Computed values

DFT-LDA gives AsCl3 (R-3) (at 8 GPa) (remark: doubtful: this method may have relaxed the cell to another structure than the given one; without LO-TO splitting) a highest Γ-point phonon frequency of 334 1/cm.
GGA-PBEsol predicts that NaLi2AcBi2 (P-3m1) (remark: without LO-TO splitting) has a highest Γ-point phonon frequency of 320 1/cm.